- YbPdPb (No. 189), (10-10) slab, 6.8 Å film: r2SCAN meta-GGA average nearest-neighbor distance 2.874 Å, height difference between the highest and lowest nuclei in the film 5.186 Å, min. internuclear distance 2.806 Å
- Co3Cu2Al2 (No. 160), (11-20) slab, 5.2 Å film: r2SCAN meta-GGA average nearest-neighbor distance 2.383 Å, height difference between the highest and lowest nuclei in the film 4.437 Å, min. internuclear distance 2.269 Å